Simulation summary

Calculations on F-43m AlSb(111)B on P-3c1 Mg4Nb2O9(0001) with r²SCAN+rVV10 yield a work of separation (WoS) of 1.57 J/m^2, a minimum atom–atom distance between film and substrate of 1.80 Å and an interfacial dipole energy of 2.63 eV.
With r²SCAN+rVV10, we obtain for CdP$_{2}$(010) [Pna2$_{1}$] covered by ZrN(100) [Fm$\bar{3}$m] (remark: this method failed a lab check: work of separation) a work of separation (WoS) of 1.22 J/m^2.
With r²SCAN+rVV10, we obtain for LuNbO$_{4}$(010) [C2/c] covered by Y$_{2}$C(10$\bar{1}$4) [R$\bar{3}$m] (remark: this method failed a lab check: work of separation) a work of separation (WoS) of 1.48 J/m^2.
Calculations on a NiAl(110) coating on Ta$_{2}$C(01$\bar{1}$2) with r²SCAN+rVV10 yield an interfacial cleavage energy of 3.28 J/m^2, a W$_{adh}$ (upper limit 2 × metal surface energy) of 3.28 J/m^2, an equilibrium wetting angle θ$_{eq}$ of 50.1 degrees and an equilibrium interfacial distance d$_{0}$ of 1.87 Å.
With r²SCAN+rVV10, we obtain for RbCl(100) [Fm$\bar{3}$m] covered by HoRh(110) [Pm$\bar{3}$m], lattice match 2 (remark: this method failed a lab check: work of separation) a work of separation (WoS) of 0.634 J/m^2.
Calculations on Pmmn Cu3Ge(100) on P63/mmc Ru(0001) with r²SCAN+rVV10 yield a work of separation (WoS) of 4.39 J/m^2, a minimum atom–atom distance between film and substrate of 2.59 Å and a contact potential difference Φ(film) − Φ(substrate) of -0.249 eV.
Calculations on Au(111) [Fm$\bar{3}$m] covered by Co$_{2}$AlSi$_{2}$(0001) [P$\bar{3}$m1] with r²SCAN+rVV10 yield a work of separation (WoS) of 2.33 J/m^2, a minimum atom–atom distance between film and substrate of 2.36 Å and a contact potential difference Φ(film) − Φ(substrate) of -0.195 eV.
Calculations on Si$_{2}$CN$_{4}$(100) [Aea2] covered by InAs(110) [F$\bar{4}$3m] with r²SCAN+rVV10 yield a work of separation (WoS) of 0.807 J/m^2, a minimum atom–atom distance between film and substrate of 1.87 Å and an interfacial dipole energy of -1.10 eV.
With r²SCAN+rVV10, we obtain for SrSb$_{2}$O$_{6}$(10$\bar{1}$1) [P$\bar{3}$1m] covered by SrSn(010) [Cmcm] (remark: this method failed a lab check: work of separation) a work of separation (WoS) of 1.76 J/m^2.
Calculations on PdCoO$_{2}$(01$\bar{1}$2) [R$\bar{3}$m] covered by Ti$_{2}$O(01$\bar{1}$1) [P$\bar{3}$m1] with r²SCAN+rVV10 yield a work of separation (WoS) of 3.51 J/m^2, a minimum atom–atom distance between film and substrate of 1.88 Å and a contact potential difference Φ(film) − Φ(substrate) of -1.47 eV.
Calculations on KHoS$_{2}$(0001) [R$\bar{3}$m] covered by Hf$_{2}$S(10$\bar{1}$0) [P6$_{3}$/mmc] with r²SCAN+rVV10 (remark: this method failed a lab check: work of separation) yield a work of separation (WoS) of 0.242 J/m^2.
Calculations on P63/mmc Nb2AlC(0001) on Pnma YScO3(110) with r²SCAN+rVV10 (remark: this method failed a lab check: work of separation) yield a work of separation (WoS) of 2.26 J/m^2.
With r²SCAN+rVV10, we obtain for PtSi(101) [Pnma] covered by Mo$_{2}$B(101) [I4/mcm] a work of separation (WoS) of 4.07 J/m^2, a minimum atom–atom distance between film and substrate of 1.99 Å and a contact potential difference Φ(film) − Φ(substrate) of -0.980 eV.
With r²SCAN+rVV10, we obtain for HgCdO$_{2}$(100) [C2/m] covered by TiN(100) [Fm$\bar{3}$m] (remark: this method failed a lab check: work of separation) a work of separation (WoS) of 1.78 J/m^2.
With r²SCAN+rVV10, we obtain for HfSe$_{3}$(001) [P2$_{1}$/m] covered by TiSi(001) [Pnma] (remark: this method failed a lab check: work of separation) a work of separation (WoS) of 1.01 J/m^2.
With r²SCAN+rVV10, we obtain for BeO(0001)A [P6$_{3}$mc] covered by Hf(0001) [P6$_{3}$/mmc] (remark: this method failed a lab check: work of separation) a work of separation (WoS) of 3.11 J/m^2.
Calculations on a Sn(100) coating on TaN-terminated ε-TaN-structured TaN(0001) with r²SCAN+rVV10 yield an interfacial cleavage energy of 1.23 J/m^2, a W$_{adh}$ (upper limit 2 × metal surface energy) of 1.19 J/m^2, an equilibrium wetting angle θ$_{eq}$ of 0 degrees and an equilibrium interfacial distance d$_{0}$ of 2.32 Å.
Calculations on V$_{3}$S(101) [I$\bar{4}$2m] covered by TiSi(210) [Pnma] with r²SCAN+rVV10 yield a work of separation (WoS) of 3.06 J/m^2 and a minimum atom–atom distance between film and substrate of 2.33 Å.
Calculations on CaCd$_{2}$Sb$_{2}$(0001) [P$\bar{3}$m1] covered by SbI$_{3}$(0001) [R$\bar{3}$] with r²SCAN+rVV10 yield a work of separation (WoS) of 0.303 J/m^2, a minimum atom–atom distance between film and substrate of 3.20 Å and an interfacial dipole energy of -0.232 eV.
Calculations on AgTaF$_{6}$(001) [P4$_{2}$/mcm] covered by Lu$_{2}$O$_{3}$(100) [Ia$\bar{3}$] with r²SCAN+rVV10 yield a work of separation (WoS) of 1.95 J/m^2, a minimum atom–atom distance between film and substrate of 1.84 Å and an interfacial dipole energy of -0.328 eV.
Calculations on Si$_{2}$N$_{2}$O(110) [Cmc2$_{1}$] covered by Li(110) [Im$\bar{3}$m] with r²SCAN+rVV10 (remark: this method failed a lab check: work of separation) yield a work of separation (WoS) of 2.44 J/m^2.
Calculations on GaSb(110) [F$\bar{4}$3m] covered by NiO(100) [Fm$\bar{3}$m], lattice match 2 with r²SCAN+rVV10 yield a work of separation (WoS) of 0.461 J/m^2, a minimum atom–atom distance between film and substrate of 3.01 Å and an interfacial dipole energy of 0.255 eV.
With r²SCAN+rVV10, we obtain for Pm-3m TiRu(100) on Fm-3m TiC(100) a work of separation (WoS) of 5.03 J/m^2, a minimum atom–atom distance between film and substrate of 2.02 Å and a contact potential difference Φ(film) − Φ(substrate) of -0.487 eV.
With r²SCAN+rVV10, we obtain for SrO(100) [Fm$\bar{3}$m] covered by SiS$_{2}$(110) [Ibam] a work of separation (WoS) of 0.232 J/m^2, a minimum atom–atom distance between film and substrate of 2.94 Å and an interfacial dipole energy of 0.192 eV.
Calculations on Pm-3m ZrRh3(100) on P-6m2 WC(10-10) with r²SCAN+rVV10 yield a work of separation (WoS) of 5.81 J/m^2, a minimum atom–atom distance between film and substrate of 2.15 Å and a contact potential difference Φ(film) − Φ(substrate) of -0.991 eV.
Calculations on HfSe$_{3}$(101) [P2$_{1}$/m] covered by AlGaAs$_{2}$(001) [P$\bar{4}$m2] [zincblende (100)], lattice match 2 with r²SCAN+rVV10 yield a work of separation (WoS) of 0.335 J/m^2, a minimum atom–atom distance between film and substrate of 2.53 Å and an interfacial dipole energy of 0.161 eV.
With r²SCAN+rVV10, we obtain for Al(111) [Fm$\bar{3}$m] covered by Ta$_{2}$Se(001) [P4/nmm] a work of separation (WoS) of 0.591 J/m^2, a minimum atom–atom distance between film and substrate of 2.88 Å and a contact potential difference Φ(film) − Φ(substrate) of -0.359 eV.
With r²SCAN+rVV10, we obtain for Ge(100) [Fd$\bar{3}$m] covered by Te(10$\bar{1}$0) [P3$_{1}$21] a work of separation (WoS) of 0.776 J/m^2, a minimum atom–atom distance between film and substrate of 2.61 Å and an interfacial dipole energy of -0.136 eV.
Calculations on Ia-3 Y2O3(110) on R3m RbIO3(11-20), fit 2 with r²SCAN+rVV10 yield a work of separation (WoS) of 0.757 J/m^2, a minimum atom–atom distance between film and substrate of 1.99 Å and an interfacial dipole energy of -0.861 eV.
With r²SCAN+rVV10, we obtain for CuI(100) [F$\bar{4}$3m] covered by Rh(100) [Fm$\bar{3}$m] (remark: this method failed a lab check: work of separation) a work of separation (WoS) of 2.03 J/m^2.
Calculations on CuBSe$_{2}$(101) [I$\bar{4}$2d] covered by Ti(0001) [P6$_{3}$/mmc], lattice match 3 with r²SCAN+rVV10 (remark: this method failed a lab check: work of separation) yield a work of separation (WoS) of 2.85 J/m^2.
With r²SCAN+rVV10, we obtain for NbC(100) [Fm$\bar{3}$m] covered by Yb(111) [Fm$\bar{3}$m] a work of separation (WoS) of 2.27 J/m^2, a minimum atom–atom distance between film and substrate of 2.45 Å and a contact potential difference Φ(film) − Φ(substrate) of -0.827 eV.